First-principles data

crystal	case	method	remark	result
dissociation of adsorbed Si₂H₆ into 2 adsorbed SiH₃ on Mo(321) at a Cl precoverage of 7.2 nm⁻²	1.11 nm² cell	harmonic transition-state theory on RPBE//rev-vdW-DF2	the layer rearranges into a higher form than its reference, and a lower one may exist; only an estimate, as no saddle converged	log10 of the backward rate constant in s⁻¹ (300 °C, per site at unit coverages) -13.4; log10 of the reaction probability per collision from the gas (300 °C, if the layer doesn't block it) -13.6
reaction HCOOH* + F* → HCOO* + HF* on Ir(211) precovered with 12.8 F per nm²	1.09 nm² cell	harmonic transition-state theory on r²SCAN+rVV10//rev-vdW-DF2	the same calculation in rev-vdW-DF2 missed its lab check on clean surfaces' barriers; the layer rearranges into a higher form than its reference, and a lower one may exist; an adsorbed state may be short-lived	log10 of the backward rate constant in s⁻¹ (300 °C, per site at unit coverages) 4.8
HCl* dissociation to Cl* + H* on Cl-precovered (5.6 nm⁻²) Al-terminated RuAl(100)	1.07 nm² cell	harmonic transition-state theory on RPBE//rev-vdW-DF2	the search may have missed a lower arrangement of the layer	log10 of the backward rate constant in s⁻¹ (300 °C, per site at unit coverages) 1.4
surface reaction SiH₄_ad → SiH₃_ad + H_ad on Si-terminated WSi₂(112) (tetragonal phase) in the presence of 14.5 coadsorbed O per nm²	1.24 nm² cell	harmonic transition-state theory on r²SCAN+rVV10//rev-vdW-DF2	the same calculation in rev-vdW-DF2 missed its lab check on clean surfaces' barriers; the surface itself rearranges; the layer rearranges into a lower form than its reference; the layer has a lower arrangement that the search missed; the barrier may be too high, as the path starts above the reactants' lowest state; the layer rearranges into a higher form than its reference, and a lower one may exist; may include a further rebuilding of the surface	log10 of the backward rate constant in s⁻¹ (300 °C, per site at unit coverages) -9.8
NiCl₂* → NiCl* + Cl* on Si-precovered Ni/Si-terminated NiSi(111) (2.6 Si/nm²)	1.16 nm² cell	harmonic transition-state theory on r²SCAN+rVV10//rev-vdW-DF2	the same calculation in rev-vdW-DF2 missed its lab check on clean surfaces' barriers	log10 of the backward rate constant in s⁻¹ (300 °C, per site at unit coverages) 4.9; log10 of the reaction probability per collision from the gas (300 °C) 0.0
RuH(PF₃)₄(ads) → Ru(PF₃)₄(ads) + H(ads) on the Ru(0001) surface	-	harmonic transition-state theory on optB88-vdW//rev-vdW-DF2	the same calculation in rev-vdW-DF2 missed its lab check on barriers	log10 of the backward rate constant in s⁻¹ (300 °C, per site at unit coverages) 9.1
the reaction SiH4* → SiH3* + H* on Rh(211) precovered with 5.6 Cl per nm²	1.07 nm² cell	harmonic transition-state theory on r²SCAN+rVV10//rev-vdW-DF2	the same calculation in rev-vdW-DF2 missed its lab check on clean surfaces' barriers; an adsorbed state may be short-lived; no saddle, as the path falls straight to the products; the slab's lower magnetic state isn't used	log10 of the backward rate constant in s⁻¹ (300 °C, per site at unit coverages) -11.4